{"formula": "(2 1 0) orthorhombic Ru2Si surface", "sg": "Pnma, No. 62", "xc": "DFT (LDA)", "work function [eV]": 5.1}
{"formula": "ScCu2Al", "sg": "Fm-3m", "case": "(221) surface", "xc": "DFT-r2SCAN", "work function [eV]": 3.5}
{"formula": "RhPdSn", "sg": "Pnma", "case": "(210) surface", "xc": "DFT-r2SCAN", "work function [eV]": 4.6}
{"formula": "(01-13) trigonal Ca3Au2Bi surface", "sg": "P-3m1, No. 164", "xc": "r²SCAN+rVV10", "work function [eV]": 3.2}
{"formula": "(1 0 0) monoclinic Pd5Se2 surface", "sg": "C2/c, No. 15", "xc": "DFT-r2SCAN", "work function [eV]": 5.0}
{"formula": "(0 0 1) γ-CuTi-type ZrAg surface", "xc": "DFT-r2SCAN", "work function [eV]": 4.2}
{"formula": "Na8Cd", "sg": "I4/mmm", "case": "(301) surface", "xc": "r²SCAN+rVV10", "work function [eV]": 3.0}
{"formula": "(2 0 1) monoclinic Ti4NbC4 surface", "sg": "C2/m, No. 12", "xc": "DFT-r2SCAN", "work function [eV]": 3.4}